Computed values

Compound & Symmetry & Case & Functional & Remark & Result & expt. \\
\hline
Al4PAs3 & Pmm2 & - & PBE+D3(BJ) & - & volume 22 Å³/atom & - \\
CoNiGeSi & P2_1 & - & DFT-r2SCAN & doubtful: it includes the strain energy of another functional's geometry & formation energy -0.2 eV/atom & - \\
Pb2SnSe3 & P-3m1 & (11-20) surface, 8.6 Å film & vdW-DF-cx & - & ionization energy 4.5 eV & - \\
Zr2CN & P4/nmm & (100) facet, 6.5 Å thick film & DFT-PBEsol & - & work function 3.1 eV & - \\
MgZn4O5 & R-3m & neutral O vacancy (V(O)) (site 1 of 3), 40-site supercell & DFT-r2SCAN & - & mean outward shift of the defect site's first shell of neighbours -0.033 Å; largest shift of a host atom 0.131 Å & - \\
In2GaAlAs3P & Cm & (010) facet, 4.1 Å thick film & DFT-PBEsol & - & ionization energy 5.3 eV & - \\
Si3C & P-1 & O substituting for C (O(C)), site fraction 1/8 & GFN1-xTB (tight binding) & - & density of states within about 0.4 eV of the Fermi level 0.140 states/eV per atom & - \\
GeS2 & P4_2/nmc & 2D sheet, 4-layer stack & PBE+D3(BJ) & - & ionization energy 5.6 eV & - \\
AlGaAs2 & P4/mmm & - & PET-OMat-S (machine-learned potential) & - & elastic Debye temperature 309.0 K & - \\
1T-Sc2CCl2 & - & 2D sheet, 1L & HSEsol & - & calculated band gap 1.7 eV & - \\
α-ZrSi & - & (001) facet, 10.6 Å thick film & r2SCAN+rVV10 & - & work function 4.0 eV & - \\
wurtzite AlN & - & (10-10) facet, 8.1 Å thick film & HSE06@PBE & - & electron affinity 2.8 eV & AlN (wurtzite, P63mc): electron affinity = 1.9 eV (298 K) \\
matlockite-type BaFCl & P4/nmm & (100) facet, 10.9 Å thick film & DFT-r2SCAN & - & surface energy 0.5 J/m2 & - \\
HfSSe & - & neutral antisite Se on the S sublattice (Se(S)) in a sheet, 36-site supercell & DFT-PBE & - & electron affinity 5.1 eV & - \\
marcasite-type CrSb2 & - & (001) facet, 4.7 Å thick film & DFT-PBEsol & - & mean distance to the nearest neighbour 2.623 Å; distance between the film's outermost nuclei 2.961 Å; shortest distance between two atoms 2.609 Å & - \\
MoCu2Al & P4/mmm & (110) surface, 7.9 Å film & DFT-PBE & - & density of states within about 0.2 eV of the Fermi level 0.479 states/eV per atom & - \\
AgAl3 & R-3m & (010) facet, 7.2 Å thick film & PET-OMat-S (machine-learned potential) & - & surface energy 0.8 J/m2 & - \\
TiVCo2Si2 & Pmn21 & - & DFT-PBE & - & lattice constant a 3.621 Å; lattice constant b 6.035 Å; lattice constant c 6.876 Å; density 6.032 g/cm³; mean distance to the nearest neighbour 2.359 Å; mean distance from Ti to its 11 nearest neighbours 2.685 Å & - \\
BiSb3SeTe5 & Cm & I substituting for Te (site 2 of 5), 1 in 15 & PBE+D3(BJ) & - & lattice constant a 7.535 Å; lattice constant b 4.282 Å; lattice constant c 19.63 Å; mean distance from the doped site to its 3 nearest neighbours 3.190 Å; change in volume per atom 0.956 % & - \\
WMoS2Se2 & Pm & - & DFT-PBE & doubtful & mean electron effective mass 0.88 m_e & - \\
Li2CaGeO4 & I-42m & (100) surface, 10.3 Å film & HSE06@PBE & - & calculated smallest direct gap 5.343 eV & - \\
PtCuAl4 & P4/mmm & (101) facet, 10.1 Å thick film & PET-MAD-S 1.6 (machine-learned potential) & - & surface energy 1.2 J/m2 & - \\
trigonal Te & P3121 & (0001) surface, 11.9 Å film & DFT (LDA) & - & electron affinity 5.2 eV & Te (P3121): electron affinity = 4.6 eV \\
CoNiCu & I4mm & (110) surface, 7.0 Å film & DFT-PBEsol & - & density of states within about 0.2 eV of the Fermi level 1.090 states/eV per atom; spin polarisation near the Fermi level -65.62 %; largest spin moment on one atom 1.849 μB & - \\